dissociation of SiI₃⁻ into SiI₂⁻ and I in the gas phase / ωB97M-V//ωB97X-D3(BJ) (remark: not checked against measurements) / ΔE of dissociation at 0 K: 3.02 eV
AlFBr₂⁺ → Br⁺ + AlFBr in the gas phase / ωB97M-V//ωB97X-D3(BJ) (remark: not checked against measurements) / ΔE of dissociation at 0 K: 5.17 eV